First-principles data

formula & symmetry & functional & remark & formation energy referenced to the Cm phases of Ga4AlSb5 and In4AlSb5 [meV/atom] \\
\hline
Al2Ga3In5Sb10 & Pm, No. 6 & HSE06 hybrid DFT & doubtful: it includes the strain energy of another functional's geometry & 8.947 \\